Simulation summary

Formula  Symmetry  System  Theory  Result  observed
AlN (aluminium nitride)  -  biaxial ε_∥ = +1.6%, (10-10) plane  DFT (PBEsol)  minimum optical phonon frequency ω_min at the Γ point (imaginary modes negative) 230.2 cm⁻¹; direction-averaged optical dielectric constant 4.616  unstrained AlN (P63mc): electronic permittivity 4.6
cubic AgAuO  F-43m, cubic  -  SevenNet-0 (machine-learned potential)  minimum optical phonon frequency ω_min at the Γ point (imaginary modes negative) -200.9 cm⁻¹  -
tetragonal Hf4CN2  I4/mmm, tetragonal  -  SevenNet-0 (machine-learned potential)  minimum optical phonon frequency ω_min at the Γ point (imaginary modes negative) 92.20 cm⁻¹  -
rhombohedral InSc3YN5  R3m, rhombohedral  -  SevenNet-0 (machine-learned potential)  minimum optical phonon frequency ω_min at the Γ point (imaginary modes negative) 87.01 cm⁻¹  -
Pt2Mo-type Ni2V  Immm, orthorhombic  -2% uniaxial strain parallel to [100]  r2SCAN meta-GGA  minimum optical phonon frequency ω_min at the Γ point (imaginary modes negative) 185.5 cm⁻¹  -
rhombohedral LiAuF6 (lithium hexafluoroaurate)  R-3, rhombohedral  biaxial ε_∥ = +1.6%, (0001) plane  SevenNet-0 (machine-learned potential)  minimum optical phonon frequency ω_min at the Γ point (imaginary modes negative) 83.84 cm⁻¹  -
monoclinic Mo2ZrN3  C2/m, monoclinic  -  MACE-MPA-0 (machine-learned potential)  minimum optical phonon frequency ω_min at the Γ point (imaginary modes negative) -101.9 cm⁻¹  -
willemite-II trisilicon tetranitride  -  biaxial ε_∥ = -2%, (001) plane  DFT (PBEsol)  minimum optical phonon frequency ω_min at the Γ point (imaginary modes negative) 266.7 cm⁻¹; direction-averaged optical dielectric constant 4.723; isotropically averaged refractive index n(λ → ∞) 2.173; optical anisotropy Δn (n_e − n_o) 0.014  unstrained Si3N4 (amorphous): refractive index 2 (transparent range); unstrained Si3N4 (phase not stated): electronic permittivity 4
hexagonal AlInO3  P63/mmc, hexagonal  -  MACE-MPA-0 (machine-learned potential)  minimum optical phonon frequency ω_min at the Γ point (imaginary modes negative) 91.36 cm⁻¹  -
TiWAl4  Amm2  -  PET-OMAD-S (machine-learned potential)  minimum optical phonon frequency ω_min at the Γ point (imaginary modes negative) 149.9 cm⁻¹  -
InF3  R-3c  -  AM05  minimum optical phonon frequency ω_min at the Γ point (imaginary modes negative) 88.98 cm⁻¹  -
orthorhombic Al2LuN3  Immm, orthorhombic  -  MACE-MPA-0 (machine-learned potential)  minimum optical phonon frequency ω_min at the Γ point (imaginary modes negative) -168.1 cm⁻¹  -
2H-germanium  -  biaxial ε_∥ = -2.4%, (10-10) plane  GFN1-xTB (tight binding)  minimum optical phonon frequency ω_min at the Γ point (imaginary modes negative) 44.90 cm⁻¹  -
ZnHgSTe  Pmm2  +4.5% shear strain between [100] and [001]  DFT-LDA  minimum optical phonon frequency ω_min at the Γ point (imaginary modes negative) 34.49 cm⁻¹  -
trigonal GaInNSb  P3m1, trigonal  -  DFT (PBEsol)  minimum optical phonon frequency ω_min at the Γ point (imaginary modes negative) 52.10 cm⁻¹  -
trigonal PbGe5C2  P3m1, trigonal  -  GFN1-xTB (tight binding)  minimum optical phonon frequency ω_min at the Γ point (imaginary modes negative) -492.5 cm⁻¹  -
orthorhombic ZnCdSeS  Pmm2, orthorhombic  (001) biaxial strain, ε_∥ = -3%, ε_⊥ = 0  DFT (PBE)  minimum optical phonon frequency ω_min at the Γ point (imaginary modes negative) 52.33 cm⁻¹  -
trigonal BiCd2Br  P3m1, trigonal  -  SevenNet-0 (machine-learned potential)  minimum optical phonon frequency ω_min at the Γ point (imaginary modes negative) 33.23 cm⁻¹  -
tetragonal Pd2LaP2  I4/mmm, tetragonal  -  AM05  minimum optical phonon frequency ω_min at the Γ point (imaginary modes negative) 97.25 cm⁻¹  -
Ag2InNbO5  P4mm  -  CHGNet 0.3.0 (machine-learned potential)  minimum optical phonon frequency ω_min at the Γ point (imaginary modes negative) -135.7 cm⁻¹  -
trigonal HfIn2MgO6  P-3m1, trigonal  -  MACE-MPA-0 (machine-learned potential)  minimum optical phonon frequency ω_min at the Γ point (imaginary modes negative) 80.31 cm⁻¹  -
monoclinic SnSi3O8  C2, monoclinic  -  rigid-ion Morse (force field)  minimum optical phonon frequency ω_min at the Γ point (imaginary modes negative) 87.48 cm⁻¹  -
B2 RuTi  -  +1.2% uniaxial strain parallel to [110]  PW91  minimum optical phonon frequency ω_min at the Γ point (imaginary modes negative) 209.4 cm⁻¹  -
tetragonal MgAlCH  P4/mmm, tetragonal  +1.5% uniaxial strain parallel to [110]  DFT (PBEsol)  minimum optical phonon frequency ω_min at the Γ point (imaginary modes negative) 179.6 cm⁻¹  -